Task: estimate the LAK on r²SCAN geometries result for an O atom (bonded to 2 In and 1 Ga; 3.57 Å from the defect) at interstitial H (charge -1; as H on metal; nearest metals Zn at 1.6 Å, Ga at 1.8 Å, Ga at 2.7 Å, In at 3.1 Å and Ga at 3.3 Å) in glassy InGaZnO<sub>4</sub> (remark: such values missed their lab check; a learned potential made the glass; usually not the lowest form at this charge).
Answer: ¹⁷O quadrupolar coupling constant C_Q 4.25 MHz